Ta2AlC (space group P6_3/mmc, no. 194), diffusion of interstitial Re by r²SCAN → μ(Re) in the lowest-energy state 0 μB, relaxation volume in the lowest-energy state 13.7 Å^3, shortest Re-Al distance in the lowest-energy state 2.36 Å, shortest Re-Ta distance in the lowest-energy state 2.65 Å